We ran GGA-PBEsol on a (11-20)-oriented RaCa2As2 surface (P-3m1, trigonal) (4.9 Å thick film) and found that its calculated smallest direct gap is 1.185 eV.
We ran evGW0@r2SCAN on CsBH4 (F-43m, cubic) and found that its calculated smallest direct gap is 9.190 eV.
When a (010)-oriented Hg3S2Te surface (Cc, monoclinic) (6.5 Å thick film) is calculated with HSE, the calculated smallest direct gap is 1.684 eV.
When a sheet of Bi2Sb2STe5 (P2/m) (1 layer) is calculated with HSE06+D3, the calculated smallest direct gap is 1.393 eV and the hole mass (harmonic mean over directions) is 0.510 m_e.
When Rb2GeClBr3 (Immm, orthorhombic) is calculated with r²SCAN, the calculated smallest direct gap is 1.370 eV.
When ScAlO3 (P21/m) is calculated with r²SCAN, the calculated smallest direct gap is 5.599 eV.
When TlNbOF4 (C2, monoclinic) is calculated with HSE, the calculated smallest direct gap is 5.339 eV.
We ran HSE on a (001)-oriented CsYbI3 surface (Pnma, orthorhombic) (12.5 Å thick film) (remark: 4f levels left out) and found that its calculated smallest direct gap is 4.682 eV.